First-principles data

* Sc5MgZr4 (P4/mmm): DFT (r2SCAN) first-neighbor distance r(Sc–Zr) 3.15 Å, NN Mg–Mg separation 3.23 Å, NN Sc–Sc separation 3.23 Å
* NaCeBe2H8 (R-3): DFT (r2SCAN) first-neighbor distance r(Be–H) 1.41 Å, first-neighbor distance r(Ce–H) 2.35 Å, first-neighbor distance r(Na–H) 2.35 Å
* BaPtSn2 (R-3m): DFT (r2SCAN) first-neighbor distance r(Pt–Sn) 2.77 Å, first-neighbor distance r(Ba–Sn) 3.49 Å
* Fe2NbSn (Fm-3m): DFT (r2SCAN) first-neighbor distance r(Fe–Nb) 2.69 Å, first-neighbor distance r(Fe–Sn) 2.69 Å
* Ag4As (I4/m): DFT (r2SCAN) first-neighbor distance r(Ag–As) 2.90 Å
* MgCu4In (F-43m): DFT (r2SCAN) NN Cu–Cu separation 2.46 Å, first-neighbor distance r(Cu–In) 2.90 Å, first-neighbor distance r(Mg–Cu) 2.90 Å
* Na2PuZr2Te6 (C2/m): r2SCAN+rVV10 first-neighbor distance r(Zr–Te) 2.93 Å, first-neighbor distance r(Pu–Te) 3.11 Å, first-neighbor distance r(Na–Te) 3.15 Å
* Sr5Mg2Zn (Pbam): DFT (r2SCAN) first-neighbor distance r(Sr–Zn) 3.22 Å, first-neighbor distance r(Sr–Mg) 3.59 Å
* MgNb4Pt5 (P4/mmm): DFT (r2SCAN) first-neighbor distance r(Mg–Pt) 2.76 Å, first-neighbor distance r(Nb–Pt) 2.81 Å, NN Nb–Nb separation 2.83 Å, NN Pt–Pt separation 2.83 Å
* TiNbNi (Fddd): DFT (r2SCAN) NN Ni–Ni separation 2.42 Å, first-neighbor distance r(Ti–Ni) 2.52 Å, first-neighbor distance r(Nb–Ni) 2.65 Å
* NaHg2O2I (P6222): DFT (r2SCAN) first-neighbor distance r(Hg–O) 2.04 Å, first-neighbor distance r(Na–O) 2.42 Å, first-neighbor distance r(Hg–I) 3.35 Å
* CaFe2B6 (Immm): DFT (r2SCAN) NN B–B separation 1.73 Å, first-neighbor distance r(Fe–B) 2.07 Å, first-neighbor distance r(Ca–B) 2.76 Å
* NaPuVBr6 (P-31c): r2SCAN+U+rVV10 first-neighbor distance r(V–Br) 2.66 Å, first-neighbor distance r(Pu–Br) 2.87 Å, first-neighbor distance r(Na–Br) 2.95 Å
* Mg2CuZn3 (R-3m): DFT (r2SCAN) first-neighbor distance r(Cu–Zn) 2.53 Å, first-neighbor distance r(Mg–Zn) 2.95 Å
* Sc2Ni3Si5 (Cmc21): DFT (r2SCAN) first-neighbor distance r(Ni–Si) 2.23 Å, first-neighbor distance r(Sc–Ni) 2.53 Å, first-neighbor distance r(Sc–Si) 2.71 Å
* CrRuP2 (Cmc21): DFT (r2SCAN) first-neighbor distance r(Cr–P) 2.28 Å, first-neighbor distance r(Ru–P) 2.36 Å
* CsIr2As2 (I4/mmm): DFT (r2SCAN) first-neighbor distance r(Ir–As) 2.44 Å, first-neighbor distance r(Cs–As) 3.68 Å
* LaMn5Si3 (Cmcm): DFT (r2SCAN) first-neighbor distance r(Mn–Si) 2.40 Å, first-neighbor distance r(La–Si) 3.14 Å
* CoV2Te6 (C2/m): r2SCAN+rVV10 first-neighbor distance r(Co–Te) 2.54 Å, first-neighbor distance r(V–Te) 2.66 Å
* Rb2VSe5 (C2): r2SCAN+rVV10 first-neighbor distance r(V–Se) 2.25 Å, NN Se–Se separation 2.43 Å, first-neighbor distance r(Rb–Se) 3.39 Å
* Ba(O2)3 (Pbca): DFT (r2SCAN) NN O–O separation 1.26 Å, first-neighbor distance r(Ba–O) 2.68 Å
* W2Ni21B6 (Fm-3m): DFT (r2SCAN) first-neighbor distance r(Ni–B) 2.04 Å, NN Ni–Ni separation 2.33 Å, first-neighbor distance r(W–Ni) 2.40 Å
* FrHTe (Amm2): r2SCAN+rVV10 NN H–H separation 0.75 Å, NN Te–Te separation 2.81 Å, first-neighbor distance r(Fr–H) 3.30 Å
* MnCoNiGe (F-43m): DFT (r2SCAN) first-neighbor distance r(Co–Ge) 2.50 Å, first-neighbor distance r(Mn–Ni) 2.50 Å